Calculated properties

Hf3 Pd4 Si4 in Immm, no. 71
functional: GGA-PBEsol
E_f: -0.91 eV atom⁻¹

F2 I2 Ir1 in Cmmm, no. 65
functional: HSE06 hybrid DFT
calculated band-gap energy: 0.00 eV

Fe1 Mn3 Ni2 in P4/mmm, no. 123
functional: MACE-MPA-0 (machine-learned potential)
bulk modulus B: 140 GPa

Mg3 Pb2 S4 Se2 Zn1 in P1, no. 1, +1.5% equibiaxial strain in (001)
functional: r2SCAN meta-GGA
V/N: 26.7 Å3/atom

La1 Na1 O6 Zr2 in R3, no. 146
functional: SevenNet-0+D3(BJ) (machine-learned potential)
V/N: 13.8 Å3/atom

MgMnCuPt in F-43m
functional: MACE-MPA-0 (machine-learned potential)
remark: not the ground state
V/N: 14.9 Å3/atom

S6 Sc5 in C2/m, no. 12
functional: PET-OMat-S (machine-learned potential)
V/N: 19.1 Å3/atom

La2 Ni3 Sb4 Zn1 in P-4m2, no. 115
functional: GGA-PBEsol
unit-cell edge length a: 4.511 Å
unit-cell edge length c: 10.01 Å
ρ: 8.204 g/cm3
mean nearest-neighbor separation: 2.696 Å

PZO (PbZrO3) in Pbam, no. 55
functional: DD-PBE0
calculated minimum direct band gap: 4.098 eV

Ba1 F1 Ga1 Ge1 in P4/nmm, no. 129
functional: r2SCAN meta-GGA
V/N: 22.1 Å3/atom

LaScGeN2O2 in P3m1
functional: DD-RSH-CAM
calculated minimum direct band gap: 3.064 eV

alpha-B2O3 in P3121, started as P31
functional: PBEsol+D3(BJ)
ΔE relative to P3121: 0.00 meV per atom

As1 O6 Sb1 Sr1 in P312, no. 149
functional: SevenNet-l3i5 (machine-learned potential)
bulk modulus B: 97 GPa

Ga3 Ti2 Zn1 in Cmmm, no. 65
functional: HSE06 hybrid DFT
elastic Debye temperature θ_D: 461.1 K

lithium metagermanate (Li2GeO3) in Imm2, no. 44
functional: GGA-PBEsol
E_f: -1.98 eV atom⁻¹

Ni7 Rh2 in Fmmm, no. 69
functional: SevenNet-l3i5 (machine-learned potential)
lowest zone-center optical phonon frequency (negative if imaginary): 114.1 cm⁻¹